First-principles data

DFT-PBEsol gives the (112) surface of MgPt4Sn7 [I-42m] a γ<sub>surf</sub> of 0.74 J m⁻².

r2SCAN+rVV10 predicts that the SnGe<sub>8</sub> (11-21) surface [P-3] has a γ<sub>surf</sub> of 1.22 J m⁻².

DFT (r2SCAN) predicts that the (22-1) surface of Zn2PtO4 [Cm] (remark: may be polar) has a γ<sub>surf</sub> of 1.51 J m⁻².

DFT-PBEsol predicts that the Cr<sub>2</sub>AlC MAX phase (20-21) surface [P6<sub>3</sub>/mmc] (spin-unpolarized) has a γ<sub>surf</sub> of 2.45 J m⁻².

DFT (r2SCAN) gives the V<sub>6</sub>WRu (1 1 4) surface [I4/mmm] a γ<sub>surf</sub> of 3.00 J m⁻².

r2SCAN+rVV10 gives the LaWB<sub>4</sub> (1 0 0) surface [Pbam] a γ<sub>surf</sub> of 2.48 J m⁻².

DFT (r2SCAN) predicts that the (001) surface of Ba2SrLa2Al2O9 [I4/mmm] has a γ<sub>surf</sub> of 0.18 J m⁻².

DFT (r2SCAN) gives the (110) surface of MgAl26As26Te [F-43m] a γ<sub>surf</sub> of 0.82 J m⁻².

r2SCAN+U+rVV10 gives the (20-1) surface of Na2Cu(SO4)2 [C2/m] a γ<sub>surf</sub> of 0.36 J m⁻².

DFT (r2SCAN) gives the LuTi<sub>2</sub>Ni<sub>4</sub>Pd<sub>5</sub> (1 1 2) surface [P4/mmm] (spin-unpolarized) a γ<sub>surf</sub> of 2.06 J m⁻².

r2SCAN+rVV10 gives the (11-1) surface of Cs4Pr6OsI13 [C2/m] a γ<sub>surf</sub> of 0.24 J m⁻².

r2SCAN+rVV10 gives the MgTaNb<sub>2</sub> (0 0 1) surface [P4/nmm] a γ<sub>surf</sub> of 0.85 J m⁻².

DFT (r2SCAN) predicts that the La<sub>2</sub>NiPtO<sub>6</sub> (0 1 0) surface [P2<sub>1</sub>/c] has a γ<sub>surf</sub> of 1.51 J m⁻².

DFT (r2SCAN) predicts that the NdNiGe<sub>3</sub> (1 0 1) surface [I4mm] (spin-unpolarized) has a γ<sub>surf</sub> of 1.02 J m⁻².

DFT (r2SCAN) predicts that the (111) surface of VP2O7 [C2/c] has a γ<sub>surf</sub> of 0.88 J m⁻².

r2SCAN+rVV10 predicts that the Rb<sub>2</sub>SrF<sub>4</sub> (1 1 0) surface [Pbam] has a γ<sub>surf</sub> of 0.39 J m⁻².

r2SCAN+rVV10 predicts that the (010) surface of CsLa3SnTe3 [Pmmn] (remark: may be polar) has a γ<sub>surf</sub> of 0.76 J m⁻².

r2SCAN+rVV10 gives the Ag<sub>2</sub>CdGeS<sub>4</sub> (1 1 0) surface [Pc] a γ<sub>surf</sub> of 0.42 J m⁻².

DFT (r2SCAN) gives the Ge<sub>7</sub>PoO<sub>16</sub> (1 1 -1) surface [P2] a γ<sub>surf</sub> of 0.46 J m⁻².

DFT (r2SCAN) predicts that the Al<sub>3</sub>ReO<sub>6</sub> (0001) surface [R-3] has a γ<sub>surf</sub> of 1.75 J m⁻².

r2SCAN+rVV10 predicts that the Ge<sub>8</sub>Se<sub>7</sub>S (0 0 1) surface [Cc] has a γ<sub>surf</sub> of 0.21 J m⁻².

DFT (r2SCAN) gives the trigonal SrGe<sub>2</sub> (10-11) surface a γ<sub>surf</sub> of 0.70 J m⁻².

DFT-PBEsol predicts that the NbS<sub>2</sub> (3 1 0) surface [I4/m] has a γ<sub>surf</sub> of 0.38 J m⁻².

DFT (r2SCAN) predicts that the Ca<sub>5</sub>LaCoGe<sub>5</sub> (0 0 1) surface [P2<sub>1</sub>/m] has a γ<sub>surf</sub> of 0.51 J m⁻².

DFT (r2SCAN) predicts that the YHfPd<sub>6</sub> (0001) surface [R-3m] has a γ<sub>surf</sub> of 1.50 J m⁻².

r2SCAN+rVV10 gives the CdBe<sub>3</sub>Se<sub>4</sub> (1 2 0) surface [Pmn2<sub>1</sub>] a γ<sub>surf</sub> of 0.55 J m⁻².

DFT (r2SCAN) predicts that the MgRh<sub>2</sub>Ga (0 0 1) surface [P4/mmm] has a γ<sub>surf</sub> of 1.94 J m⁻².

r2SCAN+rVV10 predicts that the CsGaC<sub>9</sub>SbTe (0 0 1) surface [Cm] has a γ<sub>surf</sub> of 0.13 J m⁻².

DFT (r2SCAN) predicts that the (001) surface of SrSc7Se4S4 [Pmmm] has a γ<sub>surf</sub> of 0.56 J m⁻².

r2SCAN+rVV10 gives the RbLiBa<sub>2</sub>Hg<sub>2</sub>Se<sub>2</sub>S<sub>2</sub>F<sub>2</sub> (1 5 0) surface [C2/m] a γ<sub>surf</sub> of 0.49 J m⁻².

DFT-PBEsol predicts that the LiLaPd<sub>6</sub>B (3 3 1) surface [F-43m] has a γ<sub>surf</sub> of 1.55 J m⁻².

DFT (r2SCAN) gives the AlNbO<sub>3</sub> (0 1 1) surface [Cm] a γ<sub>surf</sub> of 1.84 J m⁻².